Simulation summary

KCu4S3 (P4/mmm), neutral S interstitial, 32-atom cell by r²SCAN-L => electronic DOS in a window of about ±0.4 eV centered on the Fermi energy 0.459 states/eV per atom
GaAlS2Se (Cm) by HSE06 => E_form -0.94 eV/atom
PbCd3Se2Te2 (Pm), neutral Se interstitial, supercell size: 32 atoms, reference: pure elements by vdW-DF-cx (remark: doubtful: it includes the strain energy of another functional's geometry) => defect formation enthalpy ΔH_f 0.52 eV
WMnRu2 (Fm-3m), substitutional Mo impurity at the W site, 1 out of 8 by PBEsol+DMFT => maximum dynamically screened moment of a d shell in the paramagnetic state 3.734 Bohr magnetons, maximum instantaneous local moment of a d shell 3.871 Bohr magnetons
ordered Hf0.5Zr0.5Zn2 (F-43m), substitutional Ti impurity at the Hf site, 1 out of 4 by HSE06 => ΔE_sub -1.48 eV
TaSn3S4Se4 (Pm), substitutional As impurity at the Se site (site 1 of 3), 1 out of 8 by HSE06+D3(BJ) => ΔE_sub 1.07 eV
YSc2N3 (P4/nmm), (100) facet, t_film = 9.8 Å by PBEsol => surface energy 2.38 J m⁻²
ordered Cs0.5Rb0.5PbBr3 (P4/mmm) by DD-r²SCANH => calculated band-gap energy 3.08 eV
Ni2Pd2CuAg (P-1) by PBEsol => electronic DOS in a window of about ±0.4 eV centered on the Fermi energy 1.352 states/eV per atom, degree of spin polarisation around E_F -43.84 %, largest local spin magnetic moment μ_spin 0.552 Bohr magnetons, enthalpy of mixing ΔH_mix from the C2/m end members Pd4CuAg and Ni4CuAg 9.336 meV/atom
Y5ScPt6 (C2/m) by HSE06 => electronic DOS in a window of about ±0.4 eV centered on the Fermi energy 0.473 states/eV per atom
Sc2PtPd (Fm-3m) by r2SCAN => atomic volume 17.7 Å^3/atom
Ir8Rh2Co (C2/m), (100) facet, t_film = 13.2 Å by r2SCAN => calculated band-gap energy 0.00 eV
Ir3Cu4Al3 (P2/m), (100) surface, 5.6 Å film by r²SCAN+SOC => E_vac − E_F 4.60 eV
ZrTiAs (I4/mmm), (100) facet, t_film = 7.5 Å by HISS => E_vac − E_F 3.72 eV
CsAuSe3 (C2/c) by HSE06 => closest atom–atom distance 2.374 Å
MoPt5 (P-62m) by PBEsol => incompressibility 297 GPa
Bi3Sb2Te2 (C2/m), (100) facet, t_film = 21.6 Å by PET-MAD-S 1.6 (machine-learned potential) => surface energy 0.13 J m⁻²
ordered Sn0.375Si0.625 (Pmm2), neutral F in an interstitial position, supercell of 32 atoms, under silicon-rich conditions by SevenNet-0 (machine-learned potential) => defect formation enthalpy ΔH_f -2.01 eV
HgZn2SSe2 (Imm2), (010) facet, t_film = 8.1 Å by HSE06 => surface energy 0.29 J m⁻²
Ba2SrZn (P4mm), (110) surface, 5.7 Å film by MACE-MPA-0 (machine-learned potential) => surface energy 0.30 J m⁻²
ordered Ga0.375Al0.625P0.25As0.75 (R3m), substitutional In impurity at the Al site (site 4 of 5), 1 out of 15 by PET-OMAD-S (machine-learned potential) => ΔE_sub 0.61 eV
BaTiO3 (C2/m), (001) facet, t_film = 12.1 Å by HSE06 => E_vac − E_CBM 1.93 eV [experimental value: BaTiO3 (phase not stated): electron affinity = 3.82 eV (conduction band minimum relative to vacuum)]
In2O3 (R-3), (11-20) facet, t_film = 5.5 Å by r2SCAN => E_vac − E_CBM 5.17 eV [experimental value: In2O3 (Ia-3): electron affinity = 4.5 eV]
In3Se4 (P-43m) by SevenNet-l3i5 (machine-learned potential) => incompressibility 19 GPa
Y2Se3 (C2/c) by SevenNet-0+D3(BJ) (machine-learned potential) => lowest zone-center optical phonon frequency (negative if imaginary) 39.29 cm^-1
Hf6TiN7 (R-3m), substitutional Se impurity at the N site (site 1 of 4), x_Se = 4.76% by r2SCAN => electronic DOS in a window of about ±0.4 eV centered on the Fermi energy 0.329 states/eV per atom
MgTi2C (R-3m), neutral Mg vacancy, 28-atom supercell by r2SCAN => average displacement of first-nearest-neighbor atoms away from the defect site -0.020 Å, maximum atomic displacement in the host lattice 0.050 Å
MgIn7La4Pt2Li2 (P1) by r2SCAN => D_calc 7.676 g cm⁻³, mean nearest-neighbour distance 2.879 Å, lattice parameter a 5.961 Å, lattice parameter b 8.841 Å, length of lattice vector c 8.844 Å, mean Mg–neighbor distance (12 nearest neighbors) 3.250 Å
Au4Cu2Zn3, (001) film, about 12 Å thick (on the ordered crystal's own axes) by HSE06 => E_vac − E_F 4.44 eV
Fe2PtAu (P4/mmm), (110) facet, t_film = 5.7 Å by PBEsol => magnetic moment 1.64 μ_B/atom
YTe2, (100)-oriented film, roughly 11 Å in thickness, outermost Te sites occupied by S by HSE06 (remark: doubtful) => electronic DOS in a window of about ±0.2 eV centered on the Fermi energy 0.180 states/eV per atom
HfSn3O8 (P2) by HSE06 => E_form -2.21 eV/atom